## the reaction Al(C2H5)3* + CuI* → Al(C2H5)3I* + Cu* on Al/Cu-terminated η2-CuAl(001) (axes b < c < a)
harmonic transition-state theory on rev-vdW-DF2 results
remark: this method missed its lab check on barriers; only an estimate, as no saddle converged
log10 of the forward rate constant in s⁻¹ (200 °C, per site at unit coverages): 6.1
log10 of the forward rate constant in s⁻¹ (300 °C, per site at unit coverages): 7.3
log10 of the forward rate constant in s⁻¹ (400 °C, per site at unit coverages): 8.1
log10 of the backward rate constant in s⁻¹ (300 °C, per site at unit coverages): 13.0

## clean Co(0001) surface, band of the skeletal bend at CH bonded to two C and Co (the higher in wavenumber of 2 such; 2 modes per cell) at the reacting site after the step aniline → NHPh* + H* (aniline dissociates at a bond to H), cell area 0.8 nm²
PBEsol results
remark: such values missed their lab check in r2SCAN+rVV10; the product may have lower forms
harmonic wavenumber (intensity-weighted mean): 572 cm-1

## an extra Hf atom in amorphous Ti35Al15N50, relaxed from the largest voids, mean over sites
RPBE on r2SCAN geometries results
remark: the same calculation in r2SCAN missed its lab check; a learned potential made the glass; other atoms move most in some hops; an estimate, as the glass settled further at some sites; single hops understate the barrier to diffusion
solution energy at the easiest hop's saddle (against bulk Hf): 1.13 eV

## Bi at the Σ7 (321)[-111] STGB of bcc Mo, one segregated atom for every 0.93 nm² of boundary
PBEsol results
remark: only its sign in r2SCAN was checked against measurements
Rice-Wang change in the work of separation per solute atom (negative if embrittling) (solute left where the cleavage finds it): -1.88 eV

## perovskite SrZrO3 supercell of 8 formula units with 2 Zr replaced by Sc and 1 O removed, 0 K clamped monodomain response, lowest-energy atomic arrangement found, zero-stress geometry in Pm, axes a_pc ≤ b_pc ≤ c_pc
PBEsol results
remark: not checked against measurements; the cell is polar, so this may be a frozen ferroelectric's response
permittivity between fields of ±1 MV/cm (along a): 34.8
polarization induced by 1 MV/cm (along a): 3.00 μC/cm²
energy density stored at 1 MV/cm (along a): 1.49 J/cm³

## wurtzite GaN in P63mc, Mn on Ga's site next to a vacancy of N, net spin 3 μB at charge +2 and 4 μB at charge +1
r2SCAN results
remark: this method missed its lab check
transition level above valence band (+2/+1): 0.17 eV
transition level below conduction band (+2/+1): 2.20 eV

## isolated slab with 8 metal-atom layers built from bulk P42/nmc Hf0.5Zr0.5O2 in the (112) orientation, indices defined for lattice constants 3.6, 3.6, 5.2 Å, hafnium and zirconium occupying alternate planes, double-sided adsorption with 1 NH3 per side in a 37 Å² cell
r2SCAN+rVV10 results
remark: not checked against measurements; it may have no barrier to the lower form; sensitive to the arrangement of H; only metastable
effective coordination number in cation layer 7 (counted from the face with the higher vacuum level): 6.0
effective coordination number in cation layer 8 (counted from the face with the higher vacuum level): 5.7

## hydroxylated m-HfO2(001) at a bridging OH coverage of 7.6 nm⁻², Hf atom (in Cl2HHfO; bonded to O and 2 Cl, and to 3 O of the surface) of the adsorbed product of the step O-HfCl3* + H2O → O-HfCl2(OH)* + HCl (earlier: HfCl4 binds at O-H and loses Cl as HCl), coverage = 0.95/nm2
r2SCAN on r2SCAN+rVV10 geometries results
remark: the product may have lower forms
Bader charge of Hf (ground state): 2.58 e
Bader charge of Hf (with the core hole, counting its charge): 2.68 e
adsorbate's gain of Bader electrons with the core hole (which overstates the charge transfer): 0.42

## amorphous InZnO_x (In/Zn = 1/1), O atom (bonded to 2 In and 1 Zn; 1.82 Å from the defect) at interstitial H (charge -1; as a hydroxyl; nearest metals Zn at 2.5 Å, Zn at 2.6 Å, Zn at 2.7 Å, In at 2.9 Å and Zn at 3.2 Å)
LAK on r2SCAN geometries results
remark: such values missed their lab check; a learned potential made the glass; it may ionize in a larger cell; metals trap two of the electrons, and in HSE06 such forms are almost never as stable as charge +1
quadrupole coupling C_Q of ¹⁷O: 3.04 MHz

## clean wz-ZnO(10-10) surface, Al atom (in CH3Al; bonded to C, and to 3 O of the surface) of the adsorbed product of the step AlMe2* → AlMe* + Me* (earlier: AlMe3 monomer dissociates at its bond to Me), coverage = 0.75/nm2
HSE06 ΔSCF on r2SCAN+rVV10 geometries results
remark: not checked against measurements; the product may have lower forms
core-level Al 2p3/2 binding-energy shift (relative to Al bonded to 3 C in gaseous AlMe3): -1.00 eV

## diffusion of the interstitial O along the coincidence interface of tetragonal MoSi2(110) with two sheets of graphene, matched at 4:13 surface cells, rotated by 13.9°, graphene strained by 2.1% and 1.8%
r2SCAN+rVV10 results
remark: the same calculation in r2SCAN missed its lab check; an idealized interface
segregation energy from the same defect in bulk MoSi2 (negative if bound): -4.37 eV

## 4H-silicon carbide in P6_3mc, boron–germanium complex (B_C–Ge_Si), 4H polytype, charge +1, spin 1, on the hexagonal site of Si and the quasi-cubic site of C, about C1 symmetry, nucleus: Si with 3 C at 1.88 to 1.89 Å and 1 B at 1.93 Å, 1.93 Å from the atom with the most spin
DD-PBE0 on HSE06 geometries results
remark: the ground state is unsure
net spin on the atom (in its Voronoi cell): 0.004 electrons

## amorphous In-Ga-Zn oxide (In:Ga:Zn = 2:1:2), Ga atom (bonded to 4 O; 3.23 Å from the defect) at an O vacancy holding two H (charge 0; as two H on metals; the missing O was bonded to 3 In and 1 Zn; nearest metals In at 2.0 Å, Zn at 2.1 Å, In at 2.2 Å, In at 2.3 Å and Zn at 3.6 Å)
r2SCAN results
remark: such values missed their lab check; a learned potential made the glass
quadrupole coupling C_Q of ⁷¹Ga: -12.2 MHz
field-gradient asymmetry η: 0.55

## interstitial Si near the interface of HfO2/SiO2 on Si(001), 1.7 Å into the amorphous SiO2 from interface 2, the first interface of SiO2 with HfO2, bonded to 2 O at charge +2, bonded to 3 O + 1 Si at charge 0
HISS results
remark: one site in one model; shallow levels aren't counted; includes a wider rearrangement of the stack
stable charge with the Fermi level at the VBM of Si: 2 e
stable charge with the Fermi level at the CBM of Si: 1 e

## Ru(0001) with a (2×2) O adlayer at quarter-monolayer coverage in hcp hollows, band of the umbrella of CH3 bonded to Ru (one mode per cell) at the reacting site after the step Pt(MeCp)Me3 → Pt(MeCp)Me2* + Me*, cell area 1.0 nm²
rev-vdW-DF2 results
remark: such values missed their lab check in r2SCAN+rVV10; the product may have lower forms
harmonic wavenumber: 1119 cm-1

## the gas-phase dissociation RuH(iPr-amd)(CO)2 → Ru(iPr-amd)(CO)2 + H, iPr-amd: N,N'-diisopropylacetamidinato
ωB97M-V//ωB97X-D3(BJ) results
remark: not checked against measurements
bond dissociation energy at 0 K: 2.81 eV

## cubic yttria, calcium–hydrogen complex (Ca_Y–H_i), lowest-energy configuration for each charge state
DD-r2SCAN results
remark: the supercell may bias an open shell's anisotropy; not checked against measurements
slope of the formation energy with tensile biaxial strain in the (001) plane (charge +1, Fermi level at the valence band top, minimum over orientations): -93 meV/%
slope of the formation energy with tensile biaxial strain in the (001) plane (charge +1, Fermi level at the valence band top, maximum over orientations): 3 meV/%
slope of the formation energy with tensile strain under uniaxial stress along [110] (charge +1, Fermi level at the valence band top, minimum over orientations): -53 meV/%
slope of the formation energy with tensile strain under uniaxial stress along [110] (charge +1, Fermi level at the valence band top, maximum over orientations): 1 meV/%

## gas-phase ligand exchange CuCl + Si(CH3)3(N(CH3)2) → Cu(N(CH3)2) + SiCl(CH3)3
collision-limit rate theory on PBE0-D3(BJ)//ωB97X-D3(BJ) results
remark: not checked against measurements; no saddle was found, and the real rate may be far lower; the pair may be trapped as a complex
log10 of an upper bound on the rate constant in cm³ molecule⁻¹ s⁻¹ (100 °C, high-pressure limit): -21.1
log10 of an upper bound on the rate constant in cm³ molecule⁻¹ s⁻¹ (200 °C, high-pressure limit): -18.4
log10 of an upper bound on the rate constant in cm³ molecule⁻¹ s⁻¹ (300 °C, high-pressure limit): -16.7
log10 of an upper bound on the rate constant in cm³ molecule⁻¹ s⁻¹ (400 °C, high-pressure limit): -15.4

## single S adatom on clean NiSi(010) (Pnma setting with b as the shortest axis)
transition-state theory on r2SCAN+rVV10 results
remark: this method missed its lab check on barriers; probably depends on the cell's size; the thin slab distorts; the surface is metastable, as it has a lower form
rate per path of hopping in the easiest direction (25 °C): 0.39 s⁻¹
rate per path of hopping in the easiest direction (100 °C): 180 s⁻¹
rate per path of hopping in the easiest direction (250 °C): 190000 s⁻¹
rate per path of hopping in the easiest direction (400 °C): 8.9e+06 s⁻¹

## solid Ca(C14H23)2(thf) (C14H23 has SMILES CC(C)c1cc(C(C)C)c(C(C)C)[cH-]1), C2/c molecular solid, 2 f.u. in each primitive cell, hypothetical packing borrowed from the analogous strontium compound
r2SCAN+rVV10//rev-vdW-DF2 results
remark: the same calculation in rev-vdW-DF2 missed its lab check on differences between like compounds
sublimation enthalpy at 298 K: 175.5 kJ/mol

## N on O's site near the interface of amorphous Al2O3 on amorphous InGaZn4O7, 0.3 Å into the amorphous Al2O3 from interface 1, at a site bonded to 1 Al + 1 Ga + 2 Zn
HSE06 results
remark: one site in one model; includes a wider rearrangement of the stack; not converged with the cell's size; this method missed its lab check; includes rebonding
mass-weighted displacement ΔQ between the charge states (+4/+2): 21.9 amu^½ Å

## amorphous In-Ga oxide (In:Ga = 2:1), In atom (neighbours O at 2.05, 2.13, 2.18, 2.25, 2.25 and 2.31 Å; nearest metal In at 2.94 Å; 6.07 Å from the defect) at an O vacancy holding one H (charge 0; as H on metal; the missing O was bonded to 2 In and 2 Ga; nearest metals In at 1.8 Å, Ga at 2.1 Å, In at 2.5 Å, Ga at 2.9 Å and In at 3.0 Å)
HSE06 on r2SCAN geometries results
remark: not checked against measurements; a learned potential made the glass; it may ionize in a larger cell; this method's Ga and In couplings were 30 to 70% too small in two measured radicals; the isotropic part lacks core polarization; this form is never the stable one in HSE06
isotropic ¹¹⁵In hyperfine coupling: 78.9 MHz
principal ¹¹⁵In hyperfine value (smallest in size): 77.8 MHz
principal ¹¹⁵In hyperfine value (middle in size): 78.0 MHz
principal ¹¹⁵In hyperfine value (largest in size): 80.9 MHz

## SiO2(101) (α-cristobalite, 4.9 single silanols/nm²), band of the O-H stretch of OH bonded to Si (one mode per cell) at the reacting site before the step O-SiH2I* + H2O → O-SiH2(OH)* + HI (earlier: SiH2I2 binds at O-H and loses I as HI), cell area 1.6 nm²
rev-vdW-DF2 results
mean length of the stretching bonds: 0.971 Å

## β-phase Ga2O3 (010) facet with a hydroxyl layer of 5.8 terminally bound and 5.8 bridge-bonded OH per nm², adsorbed product of the step O-H* + AlCl3 → O-AlCl2* + HCl, coverage = 0.73/nm2
r2SCAN on r2SCAN+rVV10 geometries results
remark: the product may have lower forms
shift of the vacuum level by the adsorbate (relative to the adsorbate-free surface): 0.73 eV